According to DFT-PBEsol, monoclinic (P21/c) HfO2 with Sc on 3.12% of cation sites and F on 1.56% of anion sites (stress-free, one quasi-random Hf31ScO63F cell) (remark: not checked against measurements) has an energy relative to the polar orthorhombic Pca2_1 phase of -59.7 meV per formula unit. At the PBEsol at r2SCAN's lattice level, the boron-hydrogen pair (B(Mg)–H(i)) in rock-salt magnesium oxide (charge +2, Cs symmetry, local vibrational mode: the 2nd highest of 7, mainly a stretch of O-B) (remark: its lab check passed, but had no case like this) shows a harmonic frequency ω of 1185 cm-1. According to ωB97X-D3(BJ), the reactant complex of the gas-phase oxidative addition CuCp + NH3 → CuH(NH2)Cp (singlet) has a S_rel (298 K, 1 bar, separated reactants as zero) of -123.5 J/(mol K) and a Hirshfeld charge of the first reactant fragment of -0.19 e. At the ωB97M-V//ωB97X-D3(BJ) (ωB97X-V for some structures) level, the gas-phase ligand exchange Co(CH2CHCH2)(CO)3 + AlCl3 → CoCl(CO)3 + Al(CH2CHCH2)Cl2 shows a κ_Eck at 100 °C for the highest TS along the path on the singlet PES of 1, a κ_Eck at 200 °C for the highest TS along the path on the singlet PES of 1, a κ_Eck at 300 °C for the highest TS along the path on the singlet PES of 1 and a κ_Eck at 400 °C for the highest TS along the path on the singlet PES of 1.